First-principles data

single Pd adatom at a square-microfacet (A-type) step on the Os(0001) surface by transition-state theory on RPBE with r2SCAN+rVV10's prefactor (remark: the same calculation in r2SCAN+rVV10 missed its lab check on barriers) => rate per path of hopping on the terrace (25 °C) 9.3e+08 s⁻¹, rate per path of hopping on the terrace (100 °C) 4.4e+09 s⁻¹, rate per path of hopping on the terrace (250 °C) 2.6e+10 s⁻¹, rate per path of hopping on the terrace (400 °C) 6.9e+10 s⁻¹
a single Zr adatom at a close-packed step of Cu(100) by transition-state theory on PBEsol with r2SCAN+rVV10's prefactor (remark: the same calculation in r2SCAN+rVV10 missed its lab check on barriers; the adatom is metastable, as it's lower once it enters or rearranges the surface) => rate per path of hopping on the terrace (25 °C) 4800 s⁻¹, rate per path of hopping on the terrace (100 °C) 280000 s⁻¹, rate per path of hopping on the terrace (250 °C) 2.8e+07 s⁻¹, rate per path of hopping on the terrace (400 °C) 3.7e+08 s⁻¹
single Al adatom at a B-type step on Al(111) with Cu in every other edge site by transition-state theory on RPBE with r2SCAN+rVV10's prefactor (remark: the same calculation in r2SCAN+rVV10 missed its lab check on barriers; the added element's arrangement is assumed) => rate per path of hopping on the terrace (25 °C) 1.4e+10 s⁻¹, rate per path of hopping on the terrace (100 °C) 4.2e+10 s⁻¹, rate per path of hopping on the terrace (250 °C) 1.4e+11 s⁻¹
Ni/Nb(110), single adatom at a close-packed step by transition-state theory on RPBE with PBEsol's prefactor (remark: the same calculation in r2SCAN+rVV10 missed its lab check on barriers; the slab's magnetism may be an artefact) => rate per path of hopping on the terrace (25 °C) 730000 s⁻¹, rate per path of hopping on the terrace (100 °C) 1.4e+07 s⁻¹, rate per path of hopping on the terrace (250 °C) 4e+08 s⁻¹, rate per path of hopping on the terrace (400 °C) 2.6e+09 s⁻¹
a single Ni adatom at an A step (with a square microfacet) of Hf(0001) by transition-state theory on RPBE with PBEsol's prefactor (remark: the same calculation in r2SCAN+rVV10 missed its lab check on barriers; the program warned about an electronic state; the slab's magnetism may be an artefact) => rate per path of hopping on the terrace (25 °C) 4.1e+07 s⁻¹, rate per path of hopping on the terrace (100 °C) 3.9e+08 s⁻¹, rate per path of hopping on the terrace (250 °C) 5.2e+09 s⁻¹, rate per path of hopping on the terrace (400 °C) 2.1e+10 s⁻¹
single Mn adatom at a square-microfacet (A-type) step on the Rh(111) surface by transition-state theory on RPBE with PBEsol's prefactor (remark: the same calculation in r2SCAN+rVV10 missed its lab check on barriers; only a scale, as the barrier is under 3 kT) => rate per path of hopping on the terrace (250 °C) 1.8e+11 s⁻¹, rate per path of hopping on the terrace (400 °C) 3.1e+11 s⁻¹
one adsorbed tantalum atom at a step with a triangular microfacet (B type) on the (0001) surface of magnesium by transition-state theory on RPBE with r2SCAN+rVV10's prefactor (remark: the same calculation in r2SCAN+rVV10 missed its lab check on barriers; only a scale, as the barrier is under 3 kT) => rate per path of hopping on the terrace (25 °C) 8e+10 s⁻¹, rate per path of hopping on the terrace (100 °C) 1.4e+11 s⁻¹, rate per path of hopping on the terrace (250 °C) 2.7e+11 s⁻¹, rate per path of hopping on the terrace (400 °C) 3.8e+11 s⁻¹
single Sn adatom at a square-microfacet (A-type) step on the Re(0001) surface by transition-state theory on RPBE with r2SCAN+rVV10's prefactor (remark: the same calculation in r2SCAN+rVV10 missed its lab check on barriers; only a scale, as the barrier is under 3 kT) => rate per path of hopping on the terrace (25 °C) 3.2e+11 s⁻¹, rate per path of hopping on the terrace (100 °C) 4.1e+11 s⁻¹, rate per path of hopping on the terrace (250 °C) 5.4e+11 s⁻¹, rate per path of hopping on the terrace (400 °C) 6.3e+11 s⁻¹